r2SCAN gives $\mathrm{Vac_{F}}$ migration in orthorhombic YF$_{3}$ (singly positive) (remark: not checked against measurements) a migration barrier (one hop, over the second shortest distance, 2.56 Å) of 0.20 eV.